Simulation summary

Q: What does OFR2 give for 1T-PtSe2 [P-3m1]?
A: The density of states within about 0.4 eV of the Fermi level is 0.246 states/eV per atom.

Task: estimate the BEEF-vdW result for the (101) surface of Zn2SiO4 [I-42m] (8.1 Å film).
Answer: ionization potential 7.29 eV

Q: What does SevenNet-0 (machine-learned potential) give for Sn4AuCu3Sr2 [P1, #1]?
A: The energy of formation is -0.42 eV per atom.

Q: What does HSE06+D3(BJ) give for GaPSe4 [P-1, #2]?
A: The calculated widest gap near the Fermi level is 2.001 eV and the calculated gap between filled and empty levels is 2.001 eV.

Task: estimate the rev-vdW-DF2 result for the (100) surface of CoNiCu [P4/nmm] (6.2 Å film).
Answer: net moment 0.76 μB per atom

Q: What does DFT (PBEsol) give for the neutral Rh vacancy in Rh2MgSi [Cmcm, #63] (24-atom supercell, referenced to the pure elements)?
A: The defect formation energy is 1.93 eV.

Task: estimate the hybrid DFT (HSE06) result for the neutral Mg vacancy in ZnCd2MgSe4 [P-42m, #111] (supercell size: 32 atoms).
Answer: calculated widest gap near the Fermi level 1.989 eV and calculated gap between filled and empty levels 0.000 eV

Task: estimate the DFT (PBEsol) result for AlAg2Cu2Ti [Amm2, #38].
Answer: volume 14.4 Å³ per atom

Task: estimate the r2SCAN+SOC result for BiSn3Mg4Sr2 [P-4m2, #115].
Answer: density of states within about 0.4 eV of the Fermi level 0.147 states/eV per atom

Q: What does DFT (r2SCAN) give for the (111) surface of RhIr3 [Pm-3m, #221] (d_slab = 13.2 Å)?
A: The work function is 5.43 eV.

Task: estimate the DFT (r2SCAN) result for AlCo2YC [Cmcm, #63].
Answer: lattice constant a 3.812 Å, lattice constant b 10.53 Å and lattice constant c 6.770 Å

Task: estimate the hybrid DFT (HSE06) result for the (110) surface of SrSbS2I [P21/m, #11] (d_slab = 4.2 Å).
Answer: mean distance to the nearest neighbour 2.695 Å, distance between the film's outermost nuclei 2.821 Å and shortest distance between two atoms 2.378 Å

Task: estimate the DFT (PBEsol) result for the (010) surface of CdMgTe2 [Cm, #8] (d_slab = 4.6 Å).
Answer: calculated band gap 2.40 eV

Q: What does optB86b-vdW give for Sn4S7Te [Pm, #6]?
A: The density of states within about 0.4 eV of the Fermi level is 0.114 states/eV per atom.

Task: estimate the vdW-DF-C09 result for a neutral interstitial H atom in Ga2CuTe4 [I-42m, #121] (35-atom supercell, referenced to the pure elements) (remark: doubtful: it includes the strain energy of another functional's geometry).
Answer: defect formation energy 0.19 eV

Task: estimate the r2SCAN+SOC result for Sn3WS4Se4 [R3m, #160].
Answer: density of states within about 0.4 eV of the Fermi level 0.401 states/eV per atom

Q: What does DFT (LDA) give for the (11-20) surface of B4PAs2Sb [R3m] (3.4 Å film)?
A: The ionization potential is 5.57 eV.

Task: estimate the DFT (PBEsol) result for MgCd3S3Se [Pmm2, #25].
Answer: volume 25.0 Å³ per atom

Task: estimate the rev-vdW-DF2 result for Zn4CuMg5 [P4/mmm, #123].
Answer: density of states within about 0.4 eV of the Fermi level 0.278 states/eV per atom

Q: What does hybrid DFT (HSE06) give for the (001) surface of In3Pt2Y2 [C2/m, #12] (d_slab = 6.8 Å)?
A: The density of states within about 0.2 eV of the Fermi level is 0.492 states/eV per atom.

Task: estimate the DFT (PBEsol) result for a neutral O interstitial in Hf4Zr3N7 [C2/m] (42-atom cell, from the pure elements).
Answer: defect formation energy -0.53 eV

Task: estimate the DFT (PBEsol) result for a neutral Sn antisite on the Ta site (site 1 of 2) in SnTa3 [P4/mmm, #123] (tin-rich, 32 atoms/cell).
Answer: defect formation energy 0.93 eV

Task: estimate the rMS-RPBEl result for a vanadium atom occupying a Nb lattice site (14-fold site) in Nb6CP2 [C2/m, #12] (substituted fraction x = 1/18) (remark: doubtful: it includes the strain energy of another functional's geometry).
Answer: substitution energy 0.48 eV

Task: estimate the hybrid DFT (HSE06) result for a Hg atom occupying a Cd lattice site in a sheet of cadmium diiodide (CdI2) (substituted fraction x = 1/12).
Answer: electron affinity 4.19 eV